Calculated properties

Cu2O(100) with 5.6×10¹⁴ cm⁻² bridging OH (copper native oxide model), reaction O-H* + Si(nPr)(OMe)3 → O-Si(nPr)(OMe)2* + MeOH (Si(nPr)(OMe)3 = trimethoxy(propyl)silane), in-plane cell area 1.43 nm² by optB88-vdW//r2SCAN+rVV10 (remark: r2SCAN+rVV10 missed its lab check on barriers) => activation barrier from the adsorbed state 1.04 eV, ΔE_TS (vs. separated reactants) -0.13 eV
bromine-passivated (2×1) reconstruction of the silicon (001) surface, outside the reaction site, reaction BH3(g) → BH2* + H* (dissociative adsorption) at the two atoms of one dimer (bare Si and bare Si), in-plane supercell area 2.36 nm² by rev-vdW-DF2//r2SCAN+rVV10 (remark: r2SCAN+rVV10 missed its lab check on barriers; a higher saddle may lie on the way; the saddle covers only a later part of the step) => barrier height with respect to the start of the path 0.03 eV, relative energy of the transition state (zero = separated reactants) -2.02 eV, activation energy of the reverse reaction 0.07 eV